Simulation summary

Within PBE, cubic Y2PtAu [Fm-3m, #225] is found to have a formation energy of -1.03 eV per atom.

rhombohedral GaAcO3 [R-3c, #167] was studied in r2SCAN, where its net magnetic moment equals 0.00 μB per atom.

tetragonal YBi2O4Cl [P4/mmm, #123] (gap: HSE06, wavelength: 589, thickness: 500) was studied in PBE with spin-orbit coupling, by independent particles and with the shift to HSE06's gap, at long wavelengths, where its long-wave refractive index by independent particles with spin-orbit coupling equals 2.32 and its long-wave birefringence by independent particles with spin-orbit coupling equals 0.131.

monoclinic Pr4Sc3Rh5O18 [P2_1/c, #14] was studied in HSE06 (remark: 4f levels left out), where its calculated band gap equals 2.53 eV.

K2NiF4-type Ba2ZrS4 was studied in r2SCAN, where its electronic permittivity by r2SCAN equals 6.37.

Within r2SCAN, KHTeO3 [P21] is found to have a volume of 16.7 Å³ per atom.

Within r2SCAN, rhombohedral BaCeCl6 [R-3, #148] is found to have a net magnetic moment of 0.00 μB per atom.

trigonal dilithium hexafluorozirconate [P-31m, #162] was studied in r2SCAN, where its density equals 3.69 g/cm³, its energy above competing phases equals -10 meV/atom and its cohesive energy equals 5.26 eV/atom.

orthorhombic AgHgSI [P2_12_12_1, #19] was studied in r2SCAN+rVV10, where its density-of-states mass of the electrons equals 0.30 mₑ, its electron mass in the lightest direction equals 0.23 mₑ, its electron mass in the heaviest direction equals 0.36 mₑ, its electrons' distance to the next band at their edge equals 1.13 eV, its density-of-states mass of the holes equals 4.18 mₑ and its hole mass in the lightest direction equals 0.83 mₑ.

monoclinic Li2SbAsTe4 [Cm, #8] was studied in r2SCAN+rVV10, where its formation energy equals -0.44 eV per atom.

cubic Rb2NaAlCl6 [Fm-3m, #225] was studied in r2SCAN+rVV10, where its net magnetic moment equals 0.00 μB per atom.

Within r2SCAN+rVV10, tetragonal LiAgI2 [P-4m2, #115] is found to have a shear modulus of 4.7 GPa and a Young's modulus of 13.2 GPa.